Within DFT-LDA, V4Cd5O12 (C2/c, #15) (cell parameters taken from V4Mn5O12) is found to have a N(E) within ~0.4 eV of E_F of 0.570 states/eV per atom, a spin polarization near E_F of 81.35 % and a largest on-site spin moment of 1.592 μB.

LiAgIn2Se4 (Aem2, #39) was studied in r2SCAN meta-GGA, where its formation energy per atom equals -0.75 eV/atom.

SnGe4O5 (C2/m, #12) was studied in SevenNet-l3i5 (machine-learned potential) (remark: doubtful: it relaxed to a cell whose proportions differ from the given one's by over 8%), where its formation energy per atom equals -1.02 eV/atom.

Al2PAs (R-3m, #166) was studied in GFN1-xTB (tight binding), where its bulk modulus B_0 equals 54 GPa.

Within evGW0@r²SCAN, chalcopyrite AGS (I-42d, #122) is found to have a computed smallest valence-to-conduction band gap at the same k-point of 2.404 eV. Measurements on AgGaS2 (I-42d) find a band gap of 2.68 eV (chalcopyrite).

Within DSH+SOC, LiBi4Nb3O14 (C2/c, #15) (under +1.5% shear between [001] and [010]) is found to have a computed smallest valence-to-conduction band gap at the same k-point of 4.548 eV. Measurements on unstrained LiBi4Nb3O14 (C2/c) find a band gap of 3.0 eV.

Co5CuAl4 (P4/mmm, #123) was studied in PBEsol+SOC, where its N(E) within ~0.2 eV of E_F equals 0.712 states/eV per atom, its largest on-site spin moment equals 0.438 μB and its maximum absolute site-resolved orbital moment m_orb equals 0.023 μB.

Within DFT (PBEsol), Sr2OsZnO6 (C2/m) is found to have a formation energy per atom of -2.00 eV/atom.